First-principles data

We ran HSE06 on O_i near the o-Hf0.5Zr0.5O2(100)/a-SiO2 interface (3.0 Å into the orthorhombic Hf0.5Zr0.5O2 from interface 2, bonded to 1 Hf + 2 Zr at charge +1, bonded to 1 Hf + 2 Zr at charge -2) (remark: one site in one model; a metastable level; the defect moves or rebonds away from this site; its depth differs with its charge; this method missed its lab check; includes rebonding) and found that its optical charge transition level from -1 to 0 with respect to the VBM of orthorhombic-phase Hf0.5Zr0.5O2, positive upward is 0.07 eV, its E_relax after vertical transition (-1 → 0) is 2.99 eV and its mass-weighted distortion ΔQ (0/-1) is 18.9 amu^½ Å. We ran HSE06 on a missing oxygen atom near the interface of o-Hf0.5Zr0.5O2(100) on a-Al2O3 (mixed Al/Hf/Zr coordination (2/1/1), 0.1 Å inside a-Al2O3 from interface 2) (remark: one site in one model; a metastable level; this method missed its lab check; includes rebonding) and found that its optical charge transition level from +1 to 0 with respect to the VBM of orthorhombic-phase Hf0.5Zr0.5O2, positive upward is 5.51 eV, its E_relax after vertical transition (+1 → 0) is 1.46 eV, its optical charge transition level from 0 to +1 with respect to the VBM of orthorhombic-phase Hf0.5Zr0.5O2, positive upward is 2.29 eV, its E_relax after vertical transition (0 → +1) is 1.77 eV and its mass-weighted distortion ΔQ (+1/0) is 5.7 amu^½ Å.